| Formula | Case | Method | Remark | Result |
|---|---|---|---|---|
| free pair of neutral nitrogen and germanium atoms | lowest-lying state found, measured from the free-atom dissociation limit | scalar-relativistic LDA | not checked against measurements | interaction energy (0.125 Å apart) 10624.4 eV; interaction energy (0.15 Å apart) 7646.8 eV; interaction energy (0.2 Å apart) 4342.3 eV; interaction energy (0.25 Å apart) 2726.2 eV; interaction energy (0.3 Å apart) 1845.9 eV; interaction energy (0.35 Å apart) 1277.1 eV |
| free pair of neutral chlorine and potassium atoms | lowest-lying state found, measured from the free-atom dissociation limit | scalar-relativistic MP2 | not checked against measurements | interaction energy (0.15 Å apart) 11263.2 eV; interaction energy (0.2 Å apart) 6467.9 eV; interaction energy (0.25 Å apart) 4125.1 eV; interaction energy (0.3 Å apart) 2844.4 eV; interaction energy (0.35 Å apart) 1961.5 eV; interaction energy (0.4 Å apart) 1390.8 eV |
| an isolated pair of neutral N and Pd atoms | lowest electronic state found, relative to the separate atoms | scalar-relativistic r2SCAN | not checked against measurements | interaction energy (1 Å apart) 35.77 eV; interaction energy (1.1 Å apart) 19.81 eV; interaction energy (1.2 Å apart) 10.11 eV; interaction energy (1.3 Å apart) 4.234 eV; interaction energy (1.4 Å apart) 0.776 eV; interaction energy (1.5 Å apart) -1.150 eV |
| an isolated pair of neutral Ba and Pt atoms | lowest electronic state found, relative to the separate atoms | scalar-relativistic Hartree-Fock | not checked against measurements | interaction energy (0.4 Å apart) 9097.5 eV; interaction energy (0.45 Å apart) 6361.2 eV; interaction energy (0.5 Å apart) 4605.3 eV; interaction energy (0.6 Å apart) 2566.5 eV; interaction energy (0.7 Å apart) 1485.0 eV; interaction energy (0.8 Å apart) 896.6 eV |
| an isolated pair of neutral B and Pt atoms | lowest electronic state found, relative to the separate atoms | scalar-relativistic PBE0 | not checked against measurements | interaction energy (0.5 Å apart) 613.0 eV; interaction energy (0.6 Å apart) 345.2 eV; interaction energy (0.7 Å apart) 200.8 eV |
| free pair of neutral magnesium and osmium atoms | lowest-lying state found, measured from the free-atom dissociation limit | scalar-relativistic LDA | not checked against measurements | interaction energy (0.6 Å apart) 722.7 eV; interaction energy (0.7 Å apart) 423.4 eV; interaction energy (0.8 Å apart) 261.2 eV |
| free pair of neutral sodium and barium atoms | lowest-lying state found, measured from the free-atom dissociation limit | scalar-relativistic LDA | not checked against measurements | interaction energy (0.2 Å apart) 10659.9 eV; interaction energy (0.25 Å apart) 6566.7 eV; interaction energy (0.3 Å apart) 4362.8 eV; interaction energy (0.35 Å apart) 3022.7 eV; interaction energy (0.4 Å apart) 2131.8 eV; interaction energy (0.45 Å apart) 1540.4 eV |
| an isolated pair of neutral He and V atoms | lowest electronic state found, relative to the separate atoms | scalar-relativistic CCSD(T) | not checked against measurements; less sure, as one determinant describes the pair poorly | interaction energy (0.07 Å apart) 5908.8 eV |
| free pair of neutral arsenic and cadmium atoms | lowest-lying state found, measured from the free-atom dissociation limit | scalar-relativistic r2SCAN | not checked against measurements | interaction energy (0.7 Å apart) 755.1 eV; interaction energy (0.8 Å apart) 467.0 eV; interaction energy (0.9 Å apart) 290.0 eV; interaction energy (1 Å apart) 179.0 eV; interaction energy (1.1 Å apart) 111.6 eV; interaction energy (1.2 Å apart) 70.52 eV |
| an isolated pair of neutral S and Te atoms | lowest electronic state found, relative to the separate atoms | scalar-relativistic PBE0 | not checked against measurements | interaction energy (0.25 Å apart) 8730.4 eV; interaction energy (0.3 Å apart) 5831.1 eV; interaction energy (0.35 Å apart) 3983.4 eV; interaction energy (0.45 Å apart) 2028.6 eV; interaction energy (0.5 Å apart) 1516.3 eV; interaction energy (0.6 Å apart) 902.8 eV |
| single gas-phase pair of neutral Zn atoms | lowest-lying state found, measured from the free-atom dissociation limit | scalar-relativistic CCSD(T) | not checked against measurements | interaction energy (2.4 Å apart) 0.435 eV; interaction energy (2.6 Å apart) 0.219 eV; interaction energy (2.8 Å apart) 0.107 eV |
| free pair of neutral zirconium and osmium atoms | lowest-lying state found, measured from the free-atom dissociation limit | scalar-relativistic ωB97M-V | not checked against measurements | interaction energy (0.35 Å apart) 10224.0 eV; interaction energy (0.4 Å apart) 7023.9 eV; interaction energy (0.45 Å apart) 4923.9 eV; interaction energy (0.5 Å apart) 3475.1 eV; interaction energy (0.6 Å apart) 1845.5 eV; interaction energy (0.7 Å apart) 1058.3 eV |
| an isolated pair of neutral Br and Au atoms | lowest electronic state found, relative to the separate atoms | scalar-relativistic ωB97M-V | not checked against measurements | interaction energy (1.4 Å apart) 34.40 eV; interaction energy (1.5 Å apart) 20.85 eV; interaction energy (1.6 Å apart) 12.01 eV; interaction energy (1.8 Å apart) 2.560 eV; interaction energy (2 Å apart) -1.229 eV; interaction energy (2.2 Å apart) -2.503 eV |
| free pair of neutral aluminum and gallium atoms | lowest-lying state found, measured from the free-atom dissociation limit | scalar-relativistic LDA | not checked against measurements | interaction energy (0.5 Å apart) 789.8 eV; interaction energy (0.6 Å apart) 463.7 eV; interaction energy (0.7 Å apart) 272.2 eV; interaction energy (0.8 Å apart) 160.0 eV; interaction energy (0.9 Å apart) 97.07 eV; interaction energy (1 Å apart) 61.51 eV |
| free pair of neutral gallium and hafnium atoms | lowest-lying state found, measured from the free-atom dissociation limit | scalar-relativistic MP2 | not checked against measurements; lacks spin-orbit coupling, which matters here | interaction energy (1 Å apart) 165.2 eV; interaction energy (1.1 Å apart) 104.4 eV; interaction energy (1.2 Å apart) 66.71 eV; interaction energy (1.3 Å apart) 42.93 eV; interaction energy (1.4 Å apart) 27.74 eV; interaction energy (1.5 Å apart) 17.95 eV |
| free pair of neutral chlorine and cesium atoms | lowest-lying state found, measured from the free-atom dissociation limit | scalar-relativistic LDA | not checked against measurements | interaction energy (0.25 Å apart) 9607.4 eV; interaction energy (0.3 Å apart) 6344.8 eV; interaction energy (0.35 Å apart) 4272.5 eV; interaction energy (0.4 Å apart) 2996.4 eV; interaction energy (0.45 Å apart) 2180.3 eV; interaction energy (0.5 Å apart) 1636.8 eV |
| free pair of neutral indium and lanthanum atoms | lowest-lying state found, measured from the free-atom dissociation limit | scalar-relativistic LDA | not checked against measurements | interaction energy (1.4 Å apart) 58.50 eV; interaction energy (1.5 Å apart) 40.42 eV; interaction energy (1.6 Å apart) 27.59 eV; interaction energy (1.8 Å apart) 12.13 eV; interaction energy (2 Å apart) 4.549 eV; interaction energy (2.2 Å apart) 0.925 eV |
| free pair of neutral chlorine and arsenic atoms | lowest-lying state found, measured from the free-atom dissociation limit | scalar-relativistic PBE0 | not checked against measurements | interaction energy (0.5 Å apart) 1105.0 eV; interaction energy (0.6 Å apart) 604.0 eV; interaction energy (0.7 Å apart) 353.8 eV; interaction energy (0.8 Å apart) 222.1 eV; interaction energy (0.9 Å apart) 145.4 eV; interaction energy (1 Å apart) 96.30 eV |
| free pair of neutral chlorine and tantalum atoms | lowest-lying state found, measured from the free-atom dissociation limit | scalar-relativistic PBE0 | not checked against measurements; lacks spin-orbit coupling, which matters here | interaction energy (1 Å apart) 130.3 eV; interaction energy (1.1 Å apart) 84.19 eV; interaction energy (1.2 Å apart) 53.82 eV; interaction energy (1.3 Å apart) 33.57 eV; interaction energy (1.4 Å apart) 20.22 eV; interaction energy (1.5 Å apart) 11.29 eV |
| an isolated pair of neutral Te and La atoms | lowest electronic state found, relative to the separate atoms | scalar-relativistic LDA | not checked against measurements | interaction energy (2.4 Å apart) -4.673 eV |
| an isolated pair of neutral Mg and Br atoms | lowest electronic state found, relative to the separate atoms | scalar-relativistic Hartree-Fock | not checked against measurements | interaction energy (2 Å apart) -1.416 eV; interaction energy (2.2 Å apart) -2.310 eV |
| free pair of neutral oxygen and tin atoms | lowest-lying state found, measured from the free-atom dissociation limit | scalar-relativistic PBE0 | not checked against measurements | interaction energy (0.5 Å apart) 817.8 eV; interaction energy (0.6 Å apart) 456.5 eV; interaction energy (0.7 Å apart) 267.0 eV; interaction energy (0.8 Å apart) 162.5 eV; interaction energy (0.9 Å apart) 101.8 eV; interaction energy (1 Å apart) 64.08 eV |
| free pair of neutral manganese and gold atoms | lowest-lying state found, measured from the free-atom dissociation limit | scalar-relativistic r2SCAN | not checked against measurements | interaction energy (0.7 Å apart) 743.0 eV; interaction energy (0.8 Å apart) 426.8 eV; interaction energy (0.9 Å apart) 255.2 eV; interaction energy (1 Å apart) 157.0 eV; interaction energy (1.1 Å apart) 98.80 eV; interaction energy (1.2 Å apart) 63.57 eV |
| free pair of neutral helium and rubidium atoms | lowest-lying state found, measured from the free-atom dissociation limit | scalar-relativistic r2SCAN | not checked against measurements | interaction energy (0.3 Å apart) 657.6 eV; interaction energy (0.35 Å apart) 475.2 eV; interaction energy (0.4 Å apart) 354.2 eV; interaction energy (0.45 Å apart) 267.7 eV; interaction energy (0.5 Å apart) 204.0 eV; interaction energy (0.6 Å apart) 122.0 eV |
| free pair of neutral rubidium and rhodium atoms | lowest-lying state found, measured from the free-atom dissociation limit | scalar-relativistic CCSD(T) | not checked against measurements | interaction energy (0.45 Å apart) 3417.9 eV; interaction energy (0.5 Å apart) 2444.9 eV; interaction energy (0.6 Å apart) 1360.4 eV; interaction energy (0.7 Å apart) 816.9 eV; interaction energy (0.8 Å apart) 503.4 eV; interaction energy (0.9 Å apart) 307.7 eV |
| an isolated pair of neutral Kr and Re atoms | lowest electronic state found, relative to the separate atoms | scalar-relativistic MP2 | not checked against measurements; lacks spin-orbit coupling, which matters here | interaction energy (1.1 Å apart) 143.8 eV; interaction energy (1.2 Å apart) 93.42 eV; interaction energy (1.3 Å apart) 61.77 eV; interaction energy (1.4 Å apart) 41.39 eV; interaction energy (1.5 Å apart) 27.73 eV; interaction energy (1.6 Å apart) 18.77 eV |
| free pair of neutral chromium and iodine atoms | lowest-lying state found, measured from the free-atom dissociation limit | scalar-relativistic MP2 | not checked against measurements | interaction energy (1.6 Å apart) 13.25 eV; interaction energy (1.8 Å apart) 3.915 eV; interaction energy (2 Å apart) -0.446 eV; interaction energy (2.2 Å apart) -2.326 eV |
| free pair of neutral helium and nickel atoms | lowest-lying state found, measured from the free-atom dissociation limit | scalar-relativistic LDA | not checked against measurements | interaction energy (1.2 Å apart) 1.066 eV; interaction energy (1.3 Å apart) 0.294 eV; interaction energy (1.4 Å apart) -0.018 eV; interaction energy (1.5 Å apart) -0.091 eV; interaction energy (1.6 Å apart) -0.023 eV; interaction energy (1.8 Å apart) 0.067 eV |
| free pair of neutral strontium and osmium atoms | lowest-lying state found, measured from the free-atom dissociation limit | scalar-relativistic Hartree-Fock | not checked against measurements; lacks spin-orbit coupling, which matters here | interaction energy (1.1 Å apart) 146.4 eV; interaction energy (1.2 Å apart) 93.14 eV; interaction energy (1.3 Å apart) 59.89 eV; interaction energy (1.4 Å apart) 38.80 eV; interaction energy (1.5 Å apart) 25.39 eV; interaction energy (1.6 Å apart) 16.97 eV |
| free pair of neutral phosphorus and sulfur atoms | lowest-lying state found, measured from the free-atom dissociation limit | scalar-relativistic r2SCAN | not checked against measurements | interaction energy (0.4 Å apart) 1159.7 eV; interaction energy (0.45 Å apart) 841.4 eV; interaction energy (0.5 Å apart) 621.6 eV; interaction energy (0.6 Å apart) 361.0 eV; interaction energy (0.7 Å apart) 225.8 eV; interaction energy (0.8 Å apart) 149.2 eV |
| free pair of neutral scandium and osmium atoms | lowest-lying state found, measured from the free-atom dissociation limit | scalar-relativistic PBE0 | not checked against measurements | interaction energy (0.7 Å apart) 653.7 eV; interaction energy (0.8 Å apart) 375.9 eV; interaction energy (0.9 Å apart) 219.6 eV |
| an isolated pair of neutral Se and Pd atoms | lowest electronic state found, relative to the separate atoms | scalar-relativistic LDA | not checked against measurements; the basis may hold a barely bound electron too tightly | interaction energy (0.35 Å apart) 6411.2 eV |